Computed values

gaseous BiBr, name: bismuth monobromide; PBE0-D3(BJ)//ωB97X-D3(BJ) (remark: not checked against measurements); IP_vert 8.07 eV; AIE 8.05 eV; EA_v 1.49 eV; AEA 1.70 eV; negative-ion vertical detachment energy 1.71 eV
gaseous TiO(OH)2, name: dihydroxooxotitanium; ωB97M-V//ωB97X-D3(BJ) (remark: not checked against measurements; unsure, as CCSD(T) disagrees); IP_vert 11.49 eV
gaseous Ni(CNMe), name: (methyl isocyanide)nickel; B2GP-PLYP-D3(BJ)//ωB97X-D3(BJ) (remark: not checked against measurements; the double hybrid and the other functionals disagree); IP_vert 7.27 eV; AEA -1.29 eV; negative-ion vertical detachment energy -1.20 eV
gaseous GaCl3(NH3), name: amminetrichlorogallium; r2SCAN-D4//ωB97X-D3(BJ) (remark: not checked against measurements); IP_vert 10.25 eV; AIE 10.00 eV; EA_v 0.25 eV; adiabatic electron affinity (AEA) with the anion as a loose complex of fragments 0.97 eV; vertical detachment energy (VDE) of the anion as a loosely bound fragment complex 3.52 eV
gaseous PbOCl2, name: dichlorooxolead; ωB97M-V//ωB97X-D3(BJ) (remark: not checked against measurements); IP_vert 10.22 eV; AIE 9.83 eV; EA_v 2.50 eV; AEA 4.08 eV
gaseous W(CO)4(NCMe), name: (acetonitrile)tetracarbonyltungsten; r2SCAN-D4//ωB97X-D3(BJ) (remark: not checked against measurements); IP_vert 7.43 eV; AIE 7.34 eV; EA_v 1.25 eV; AEA 1.49 eV; negative-ion vertical detachment energy 1.60 eV
gaseous SiCl2, name: silicon dichloride; ωB97M-V//ωB97X-D3(BJ); IP_vert 10.07 eV; AIE 9.62 eV; AEA 1.08 eV
gaseous ZnS, name: zinc monosulfide; r2SCAN-D4//ωB97X-D3(BJ) (remark: not checked against measurements); IP_vert 8.69 eV; AIE 8.66 eV; EA_v 2.47 eV; negative-ion vertical detachment energy 2.56 eV
gaseous GeMeI2, name: diiodo(methyl)germanium; PBE0-D3(BJ)//ωB97X-D3(BJ) (remark: not checked against measurements); IP_vert 7.97 eV; AIE 7.21 eV; AEA 2.97 eV
gaseous Si(vinyl)4, name: tetravinylsilane; B2GP-PLYP-D3(BJ)//ωB97X-D3(BJ) (remark: not checked against measurements); IP_vert 9.71 eV; ionization energy (adiabatic, cation rearranged) 7.60 eV
gaseous MoCl5(NHtBu), name: (tert-butylamido)pentachloromolybdenum; PBE0-D3(BJ)//ωB97X-D3(BJ) (remark: not checked against measurements; the neutral has a lower form); IP_vert 9.62 eV; EA_v 3.85 eV; adiabatic electron affinity (AEA) with the anion as a loose complex of fragments 4.91 eV
gaseous HfEtCl2, name: dichloro(ethyl)hafnium; CCSD(T)//ωB97X-D3(BJ) (remark: not checked against measurements); IP_vert 7.54 eV; ionization energy (adiabatic, cation rearranged) 6.74 eV; EA_v 1.14 eV; AEA 1.20 eV; negative-ion vertical detachment energy 1.27 eV